Computed values

Ta2RuCoSi2 in R-3m was studied in PET-OMat-S (machine-learned potential), where its softest optical mode frequency at q = 0 (negative if unstable) equals 128.1 cm-1. In6HgTe4 in No. 2 was studied in DFT-PBEsol, where its softest optical mode frequency at q = 0 (negative if unstable) equals 15.14 cm-1. Within PET-OMAD-S (machine-learned potential), ScRu4Sn6 in I-42m is found to have a softest optical mode frequency at q = 0 (negative if unstable) of 45.50 cm-1. Ag2Cu7 in No. 162 was studied in DFT-PBEsol, where its softest optical mode frequency at q = 0 (negative if unstable) equals 78.84 cm-1. Within SevenNet-0 (machine-learned potential), NaSr3Sb2H in Immm is found to have a softest optical mode frequency at q = 0 (negative if unstable) of -287.0 cm-1. Within PET-OMAD-S (machine-learned potential), SrRuSi2 in No. 11 is found to have a softest optical mode frequency at q = 0 (negative if unstable) of 98.63 cm-1. Within DFT-PBEsol, NaFeO6I in No. 149 is found to have a softest optical mode frequency at q = 0 (negative if unstable) of 143.3 cm-1. Within DFT (r2SCAN), Ti4MnCo5 in P4/mmm is found to have a softest optical mode frequency at q = 0 (negative if unstable) of 83.63 cm-1. ScIrBi in No. 216 was studied in PET-OMAD-S (machine-learned potential), where its softest optical mode frequency at q = 0 (negative if unstable) equals 125.5 cm-1. Within DFT-PBEsol, Fr2NaAlCl6 in No. 225 is found to have a softest optical mode frequency at q = 0 (negative if unstable) of 42.53 cm-1. Cr2Pt6B in Fm-3m was studied in DFT (r2SCAN), where its softest optical mode frequency at q = 0 (negative if unstable) equals 61.49 cm-1. HfTiC2 in No. 59 was studied in PET-OMAD-S (machine-learned potential), where its softest optical mode frequency at q = 0 (negative if unstable) equals 141.9 cm-1. Within DFT-PBEsol, Co2Sn3 in No. 194 is found to have a softest optical mode frequency at q = 0 (negative if unstable) of 75.00 cm-1. Within PET-OMat-S (machine-learned potential), Nb3MoAl2C2 in No. 156 is found to have a softest optical mode frequency at q = 0 (negative if unstable) of 77.15 cm-1. Within DFT-PBEsol, TaMo8 in No. 139 is found to have a softest optical mode frequency at q = 0 (negative if unstable) of 127.0 cm-1. Within DFT-PBEsol, PtIn4 in No. 125 is found to have a softest optical mode frequency at q = 0 (negative if unstable) of 35.74 cm-1.